First-principles data

SrMg2Au2Al2 (space group R-3m, No. 166)
functional: rSCAN
remark: doubtful: it includes the strain energy of another functional's geometry
ΔE_f: -0.50 eV atom⁻¹